Simulation summary

When the reaction Mo(N(CH3)2)3N* + H* → Mo(N(CH3)2)2N* + HN(CH3)2* on Mo/N-terminated β-Mo2N(001) is calculated with rev-vdW-DF2, the Mo–N distance in the transition state, breaking bond is 2.35 Å, the transition-state N–H distance for the bond being formed is 1.38 Å, the magnitude of the imaginary frequency at the transition state in the rigid-slab approximation is 1104 cm^-1, the q_Bader(ads) at the TS is -0.77 e and the zero-point energy correction to the forward activation energy is 0.05 eV.
When the reaction Mo((CH3)3CN)2(N(CH3)2)* → Mo((CH3)3CN)(N(CH3)2)* + (CH3)3CN* on Si-terminated Mo3Si(110) is calculated with rev-vdW-DF2, the Mo–N distance in the transition state, breaking bond is 2.81 Å, the magnitude of the imaginary frequency at the transition state in the rigid-slab approximation is 92 cm^-1, the q_Bader(ads) at the TS is -1.27 e and the zero-point energy correction to the forward activation energy is -0.01 eV.
We ran rev-vdW-DF2 on the reaction Mo((CH3)3CN)2(N(CH3)2)* → Mo((CH3)3CN)(N(CH3)2)* + (CH3)3CN* on Mo(321) and found that its Mo–N distance in the transition state, breaking bond is 3.24 Å, its magnitude of the imaginary frequency at the transition state in the rigid-slab approximation is 71 cm^-1, its q_Bader(ads) at the TS is -1.81 e and its zero-point energy correction to the forward activation energy is -0.03 eV.
We ran rev-vdW-DF2 on the reaction Mo(N(CH3)2)2* + H* → Mo(N(CH3)2)* + HN(CH3)2* on Si-terminated hexagonal MoSi2(10-11) (remark: a lower path, on which other bonds change too, may exist) and found that its Mo–N distance in the transition state, breaking bond is 3.74 Å, its transition-state N–H distance for the bond being formed is 1.61 Å, its magnitude of the imaginary frequency at the transition state in the rigid-slab approximation is 1180 cm^-1, its q_Bader(ads) at the TS is -0.36 e and its zero-point energy correction to the forward activation energy is -0.11 eV.